DFT results

one Ag atom on free-standing monolayer 1H-MoSe2 with a vacancy of one Mo and all its six Se neighbours (where it lands, in a periodic sheet of 74 atoms) was studied in r2SCAN+rVV10, where its top filled electronic level, measured from the vacuum level on the side where the atom sits equals -5.42 eV and its lowest unoccupied molecular orbital (LUMO) energy with respect to the vacuum on the atom's side of the sheet equals -5.13 eV.
a-HfO2/a-SiO2 interface with a nearby oxygen vacancy (d = 3.1 Å from interface 1 into a-SiO2, local coordination 2 × Si) was studied in HSE (remark: one site in one model; this method missed its lab check; includes rebonding), where its ε_vert(-1→0) − E_VBM(a-HfO2) equals 3.22 eV, its E_relax after vertical transition (-1 → 0) equals 1.77 eV and its mass-weighted displacement ΔQ between charge states 0 and -1 equals 8.3 amu^½ Å.
Within ωB97M-V//ωB97X-D3(BJ), the gas-phase dissociative electron attachment e⁻ + TiCl4(SMe2) → TiCl3(SMe2)⁻ + Cl (remark: not checked against measurements; far from the other functionals) is found to have a thermochemical threshold E_th(0 K) of 1.24 eV.
The reaction C3H9OSi* + H2 → C3H10OSi + H* at a full inhibitor layer of (dimethylamino)trimethylsilane (bound by SiMe3(NMe2) + H* → SiC3H9* + C2H7N; 3.4 per nm²) on amorphous TiO2 with 4.1 OH per nm² (1.46 nm² cell) was studied in ωB97M-V//r2SCAN+rVV10 (remark: r2SCAN+rVV10 missed its lab check on layers' densities and losses; one patch of a glass that a learned potential made), where its E_TS − E_IS, with the adsorbed state as initial state (IS) equals 1.82 eV, its ΔE_TS (vs. separated reactants) equals 1.69 eV, its reaction energy before product desorption, relative to the separated reactants equals 1.49 eV, its reaction energy including product desorption, relative to the separated reactants equals 2.05 eV and its desorption energy of the gaseous by-product equals 0.56 eV.
One CH4 molecule in compacted SiO2 glass (diffusion bottleneck of a single cell, in an Si7O7 ring, centered 1.84 Å from the closest atom of the guest-free glass, closest contact d(H–O) = 1.82 Å) was studied in transition-state theory on r2SCAN+rVV10 (remark: not checked against measurements; the glass is a bond-switching model; uncertain by an order of magnitude or more; a real film may be far more permeable), where its log10(P in mol/m/s/Pa) for the given cell, dilute-gas regime, 25 °C equals -67.2, its log10(P in mol/m/s/Pa) for the given cell, dilute-gas regime, 200 °C equals -48.2, its log10(P in mol/m/s/Pa) for the given cell, dilute-gas regime, 400 °C equals -38.5 and its log10(P in mol/m/s/Pa) for the given cell, dilute-gas regime, 900 °C equals -28.6.
H interstitial in amorphous In-Ga-Zn-O (In:Ga:Zn = 2:1:3) (Fermi level at the conduction band edge, relative to ½H2) was studied in HISS (remark: a learned potential made the glass; not checked against measurements), where its spread (σ) between samples of the formation energy at the lowest-energy site, charge state +1 equals 0.16 eV and its SD over samples of E_f at the most stable site (q = -1, hydride only at q = -1) equals 0.16 eV.
Within RPBE ΔSCF on r2SCAN+rVV10 geometries, a C atom (bonded to 3 H and C; C-C 1.50 Å; one of 2 alike) of gaseous (2,4-dimethylpentadienyl)(ethylcyclopentadienyl)ruthenium (Ru(EtCp)(dmpd)) (free gas-phase molecule) (remark: its lab check passed, but lacked some of these elements) is found to have a binding energy E_b of the carbon 1s level with respect to the vacuum level on a scale anchored to one measured peak of 290.19 eV and a C 1s binding energy shift relative to C bonded to 4 H in gas-phase CH4 of -0.65 eV.
Within transition-state theory on rev-vdW-DF2//r2SCAN+rVV10, the reaction O-H* + Ru(EtCp)2 → O-Ru(EtCp)* + EtCpH (Ru(EtCp)2 = bis(ethylcyclopentadienyl)ruthenium) at a full inhibitor layer of butanethiol (bound by BuSH + OH* → C4H9S* + H2O; 3.1 per nm²), less one molecule per cell, on non-crystalline Ta2O5 with 4.7 surface OH groups per square nanometer (1.27 nm² supercell, gas pressure 10 Pa) (remark: not checked against measurements; one patch of a glass that a learned potential made; the slab has a lower form; with estimated vibrations) is found to have a −k_B d ln k_des/d(1/T) of the gaseous product at 250 °C of 1.01 eV and a log10(k_des/s⁻¹) of the gaseous product at 250 °C of 9.9.
gaseous SeCl4 (name: selenium tetrachloride) was studied in binary-encounter-Bethe (BEB) theory on Hartree-Fock orbitals with an ωB97M-V threshold (remark: not checked against measurements), where its Maxwellian EII rate coefficient at kT_e = 2 eV equals 2.6e-16 m³/s, its Maxwellian EII rate coefficient at kT_e = 3 eV equals 2.6e-15 m³/s, its Maxwellian EII rate coefficient at kT_e = 5 eV equals 1.9e-14 m³/s and its Maxwellian EII rate coefficient at kT_e = 10 eV equals 1.1e-13 m³/s.
Within HSE, tungsten in an interstitial position in α-Al2O3 [No. 167] (charge +1, spin 1/2, about Ci symmetry, nucleus: W with 6 O at 2.13 to 2.15 Å and 2 Al at 2.28 Å, part of the defect and with the most spin) is found to have an atomic spin population (Voronoi partitioning) of 0.717 electrons, a N_s↑ − N_s↓ in the atom's PAW sphere of 0.027 electrons, an atomic p spin population ρ_p (PAW sphere) of 0.001 electrons and an integrated d spin density inside the atomic PAW sphere of 0.675 electrons.
Within rev-vdW-DF2 on r2SCAN+rVV10 geometries, the reaction B-N + HF → B-F + H-N of one molecule with one B-N bond in non-crystalline sp² BN (local geometry of one bond selected for a low transition state: length 1.48 Å, B–N–B angles involving it 102° and 143°, 3 N nearest neighbours at the attacked B, 3 B at the leaving N) (remark: the same calculation in r2SCAN+rVV10 missed its lab check on reaction energies; the glass is a bond-switching model; other bonds change too) is found to have a ΔE_r with respect to the isolated gas molecule and the empty glass host (exothermic if < 0) of -2.65 eV.
the Si3H8 adsorbate on the Si termination of TiSi2(111) (C54 structure) with an existing bromine adlayer of 8.8 atoms nm⁻² (slab cell with a surface area of 1.36 nm²) was studied in RPBE//rev-vdW-DF2 (remark: the same calculation in rev-vdW-DF2 missed its lab check on clean surfaces; the surface itself rearranges; the layer rearranges into a lower form than its reference; it may split as it lands; an adsorbed state may be short-lived; the search may have missed a lower arrangement of the layer; may include a further rebuilding of the surface; the layer is metastable; it binds differently on the clean surface), where its change in adsorbate binding energy from the clean surface (positive = weakened, negative = strengthened) equals -0.24 eV.